DFT results

With Boltzmann equation in r²SCAN+U, with V's mass set to 24.3, we obtain for Mg5VO6 (C2/m) (temperature: 300, mass of: V, mass: 24.3) (remark: without scattering by spins) a r2SCAN+U phonon thermal conductivity in the b direction at room temperature from the Boltzmann transport equation with one element's atomic mass changed of 33.33 W/mK and a c-axis lattice thermal conductivity at room temperature from the Boltzmann transport equation in r2SCAN+U with the atomic mass of one element modified of 37.92 W/mK.
Calculations on CaVO2 (R-3m) (temperature: 300, mass of: Ca, mass: 50.9) with Boltzmann equation in r²SCAN+U, with Ca's mass set to 50.9 (remark: without scattering by spins) yield a r2SCAN+U phonon thermal conductivity in the b direction at room temperature from the Boltzmann transport equation with one element's atomic mass changed of 28.91 W/mK and a c-axis lattice thermal conductivity at room temperature from the Boltzmann transport equation in r2SCAN+U with the atomic mass of one element modified of 26.64 W/mK.
With Boltzmann equation in r²SCAN+U, with Li's mass set to 59, we obtain for Li2NiO2 (P-3m1) (temperature: 300, grain: 50, mass of: Li, mass: 59.0) (remark: without scattering by spins) a r2SCAN+U phonon thermal conductivity in the b direction at room temperature from the Boltzmann transport equation with one element's atomic mass changed of 10.97 W/mK, a c-axis lattice thermal conductivity at room temperature from the Boltzmann transport equation in r2SCAN+U with the atomic mass of one element modified of 9.96 W/mK and an average lattice thermal conductivity for a grain size of 50 nm at room temperature (BTE, r2SCAN+U, atomic mass of one element changed) of 6.24 W/mK.
With Boltzmann equation in r²SCAN+U, with Sb's mass set to 52, we obtain for chromium antimonate (Cmmm) (temperature: 300, mass of: Sb, mass: 52.0) (remark: without scattering by spins) a r2SCAN+U phonon thermal conductivity in the b direction at room temperature from the Boltzmann transport equation with one element's atomic mass changed of 40.59 W/mK and a c-axis lattice thermal conductivity at room temperature from the Boltzmann transport equation in r2SCAN+U with the atomic mass of one element modified of 83.08 W/mK.
Calculations on tetragonal spinel manganese orthotitanate (temperature: 300, mass of: Ti, mass: 200.0) with Boltzmann equation in r²SCAN+U, with Ti's mass set to 200 (remark: without scattering by spins) yield a r2SCAN+U phonon thermal conductivity in the b direction at room temperature from the Boltzmann transport equation with one element's atomic mass changed of 5.46 W/mK and a c-axis lattice thermal conductivity at room temperature from the Boltzmann transport equation in r2SCAN+U with the atomic mass of one element modified of 5.98 W/mK.
Calculations on BaCr2O4 (Pmmn) (temperature: 300, mass of: Ba, mass: 40.0) with Boltzmann equation in r²SCAN+U, with Ba's mass set to 40 (remark: without scattering by spins) yield a r2SCAN+U phonon thermal conductivity in the b direction at room temperature from the Boltzmann transport equation with one element's atomic mass changed of 8.89 W/mK and a c-axis lattice thermal conductivity at room temperature from the Boltzmann transport equation in r2SCAN+U with the atomic mass of one element modified of 23.31 W/mK.
With Boltzmann equation in r²SCAN+U, with Te's mass set to 52, we obtain for Cr2TeO6 (P42/mnm) (temperature: 300, mass of: Te, mass: 52.0) (remark: without scattering by spins) a r2SCAN+U phonon thermal conductivity in the b direction at room temperature from the Boltzmann transport equation with one element's atomic mass changed of 44.23 W/mK and a c-axis lattice thermal conductivity at room temperature from the Boltzmann transport equation in r2SCAN+U with the atomic mass of one element modified of 64.24 W/mK.
Calculations on orthorhombic samarium orthochromite (temperature: 300, mass of: Sm, mass: 45.0) with Boltzmann equation in r²SCAN+U, with Sm's mass set to 45 (remark: without scattering by spins) yield a r2SCAN+U phonon thermal conductivity in the b direction at room temperature from the Boltzmann transport equation with one element's atomic mass changed of 11.47 W/mK and a c-axis lattice thermal conductivity at room temperature from the Boltzmann transport equation in r2SCAN+U with the atomic mass of one element modified of 11.67 W/mK.
With Boltzmann equation in r²SCAN+U, with Mn's mass set to 12, we obtain for Mn2CrSbO6 (R3) (temperature: 300, mass of: Mn, mass: 12.0) (remark: without scattering by spins) a r2SCAN+U phonon thermal conductivity in the b direction at room temperature from the Boltzmann transport equation with one element's atomic mass changed of 14.68 W/mK and a c-axis lattice thermal conductivity at room temperature from the Boltzmann transport equation in r2SCAN+U with the atomic mass of one element modified of 9.05 W/mK.
Calculations on double perovskite Tb2NiMnO6 (temperature: 300, grain: 50, mass of: Tb, mass: 45.0) with Boltzmann equation in r²SCAN+U, with Tb's mass set to 45 (remark: without scattering by spins) yield a r2SCAN+U phonon thermal conductivity in the b direction at room temperature from the Boltzmann transport equation with one element's atomic mass changed of 8.52 W/mK, a c-axis lattice thermal conductivity at room temperature from the Boltzmann transport equation in r2SCAN+U with the atomic mass of one element modified of 9.02 W/mK and an average lattice thermal conductivity for a grain size of 50 nm at room temperature (BTE, r2SCAN+U, atomic mass of one element changed) of 5.35 W/mK.
With Boltzmann equation in r²SCAN+U, with P's mass set to 74.9, we obtain for antipovite (Cu5O2(PO4)2) (temperature: 300, mass of: P, mass: 74.9) (remark: without scattering by spins) a r2SCAN+U phonon thermal conductivity in the b direction at room temperature from the Boltzmann transport equation with one element's atomic mass changed of 1.73 W/mK and a c-axis lattice thermal conductivity at room temperature from the Boltzmann transport equation in r2SCAN+U with the atomic mass of one element modified of 1.54 W/mK.
Calculations on KGdCuO3 (C2/m) (temperature: 300, mass of: K, mass: 132.9) with Boltzmann equation in r²SCAN+U, with K's mass set to 132.9 (remark: without scattering by spins) yield a r2SCAN+U phonon thermal conductivity in the b direction at room temperature from the Boltzmann transport equation with one element's atomic mass changed of 6.55 W/mK and a c-axis lattice thermal conductivity at room temperature from the Boltzmann transport equation in r2SCAN+U with the atomic mass of one element modified of 2.43 W/mK.
With Boltzmann equation in r²SCAN+U, with Co's mass set to 118, we obtain for CoPt3O6 (Cmmm) (temperature: 300, mass of: Co, mass: 118.0) (remark: without scattering by spins) a r2SCAN+U phonon thermal conductivity in the b direction at room temperature from the Boltzmann transport equation with one element's atomic mass changed of 20.00 W/mK and a c-axis lattice thermal conductivity at room temperature from the Boltzmann transport equation in r2SCAN+U with the atomic mass of one element modified of 34.25 W/mK.
Calculations on manganese orthostannate (P4_322) (temperature: 300, mass of: Sn, mass: 47.9) with Boltzmann equation in r²SCAN+U, with Sn's mass set to 47.9 (remark: without scattering by spins) yield a r2SCAN+U phonon thermal conductivity in the b direction at room temperature from the Boltzmann transport equation with one element's atomic mass changed of 9.60 W/mK and a c-axis lattice thermal conductivity at room temperature from the Boltzmann transport equation in r2SCAN+U with the atomic mass of one element modified of 10.52 W/mK.
Calculations on MgNi4O8 (R-3m) (temperature: 300, mass of: O, mass: 32.0) with Boltzmann equation in r²SCAN+U, with O's mass set to 32 (remark: without scattering by spins) yield a r2SCAN+U phonon thermal conductivity in the b direction at room temperature from the Boltzmann transport equation with one element's atomic mass changed of 32.21 W/mK and a c-axis lattice thermal conductivity at room temperature from the Boltzmann transport equation in r2SCAN+U with the atomic mass of one element modified of 7.03 W/mK.
With Boltzmann equation in r²SCAN+U, with I's mass set to 260, we obtain for GdCu6O8I (Fm-3m) (temperature: 300, mass of: I, mass: 260.0) (remark: without scattering by electrons or spins; metallic, and in good metals electrons carry most of the heat; the lattice part leaves out scattering by electrons, so may be too high) a r2SCAN+U phonon thermal conductivity in the b direction at room temperature from the Boltzmann transport equation with one element's atomic mass changed of 9.44 W/mK and a c-axis lattice thermal conductivity at room temperature from the Boltzmann transport equation in r2SCAN+U with the atomic mass of one element modified of 9.44 W/mK.
With Boltzmann equation in r²SCAN+U, with W's mass set to 98, we obtain for ScWO4 (Cmmm) (temperature: 300, mass of: W, mass: 98.0) (remark: without scattering by spins) a r2SCAN+U phonon thermal conductivity in the b direction at room temperature from the Boltzmann transport equation with one element's atomic mass changed of 15.23 W/mK and a c-axis lattice thermal conductivity at room temperature from the Boltzmann transport equation in r2SCAN+U with the atomic mass of one element modified of 31.82 W/mK.
Calculations on Gd2TiO5 (Pnma) (temperature: 300, mass of: Gd, mass: 47.9) with Boltzmann equation in r²SCAN+U, with Gd's mass set to 47.9 (remark: without scattering by spins) yield a r2SCAN+U phonon thermal conductivity in the b direction at room temperature from the Boltzmann transport equation with one element's atomic mass changed of 12.23 W/mK and a c-axis lattice thermal conductivity at room temperature from the Boltzmann transport equation in r2SCAN+U with the atomic mass of one element modified of 6.39 W/mK.
With Boltzmann equation in r²SCAN+U, with Ni's mass set to 138.9, we obtain for orthorhombic nickel orthoarsenate (temperature: 300, grain: 50, mass of: Ni, mass: 138.9) (remark: without scattering by spins) a r2SCAN+U phonon thermal conductivity in the b direction at room temperature from the Boltzmann transport equation with one element's atomic mass changed of 11.21 W/mK, a c-axis lattice thermal conductivity at room temperature from the Boltzmann transport equation in r2SCAN+U with the atomic mass of one element modified of 13.82 W/mK and an average lattice thermal conductivity for a grain size of 50 nm at room temperature (BTE, r2SCAN+U, atomic mass of one element changed) of 4.28 W/mK.
Calculations on VB2O4 (C2/c) (temperature: 300, mass of: V, mass: 16.0) with Boltzmann equation in r²SCAN+U, with V's mass set to 16 (remark: without scattering by spins) yield a r2SCAN+U phonon thermal conductivity in the b direction at room temperature from the Boltzmann transport equation with one element's atomic mass changed of 49.40 W/mK and a c-axis lattice thermal conductivity at room temperature from the Boltzmann transport equation in r2SCAN+U with the atomic mass of one element modified of 78.01 W/mK.